Simulation summary

Calculations on a single Hf adatom at a close-packed step on the Rh(100) surface with transition-state theory on r2SCAN+rVV10 with PBEsol's prefactor (remark: this method missed its lab check on barriers; the program warned about an electronic state; the slab's magnetism may be an artefact) yield a terrace hopping rate per path at 25 °C of 9.5e-06 s⁻¹, a terrace hopping rate per path at 100 °C of 0.028 s⁻¹, a terrace hopping rate per path at 250 °C of 260 s⁻¹ and a terrace hopping rate per path at 400 °C of 40000 s⁻¹. Calculations on the Nb monomer at an A step (square microfacet) on Re(0001) with transition-state theory on RPBE with r2SCAN+rVV10's prefactor (remark: the same calculation in r2SCAN+rVV10 missed its lab check on barriers) yield a terrace hopping rate per path at 25 °C of 1.6e+07 s⁻¹, a terrace hopping rate per path at 100 °C of 1.8e+08 s⁻¹, a terrace hopping rate per path at 250 °C of 2.7e+09 s⁻¹ and a terrace hopping rate per path at 400 °C of 1.3e+10 s⁻¹. Calculations on a single Mg adatom at a close-packed step on the Ag(100) surface with transition-state theory on RPBE with r2SCAN+rVV10's prefactor (remark: the same calculation in r2SCAN+rVV10 missed its lab check on barriers) yield a terrace hopping rate per path at 25 °C of 2e+07 s⁻¹, a terrace hopping rate per path at 100 °C of 2.4e+08 s⁻¹, a terrace hopping rate per path at 250 °C of 4.1e+09 s⁻¹ and a terrace hopping rate per path at 400 °C of 2e+10 s⁻¹.